Within HSE06 ΔSCF on r²SCAN+rVV10 geometries, a surface Zn atom (bonded to 3 S, and to O of the adsorbate; 2.2 Å below the adsorbate-free surface's top heavy atom) beside reacted O3 (split into HO2 (with H from the slab, on S) and HOS (with SH from the slab, on Zn)) on zinc-blende ZnS(110) at 1 ML H2S (one per top Zn), a third of it split into SH and H (coverage 0.82 per nm²) (remark: its lab check passed, but had no case like this; the surface is metastable, as it has a lower form; its calibration, in a metal, may not carry over; other products may be lower) is found to have a Zn 2p3/2 BE (vs. E_vac of the adsorbate-free surface, one-point calibration to experiment) of 1027.02 eV.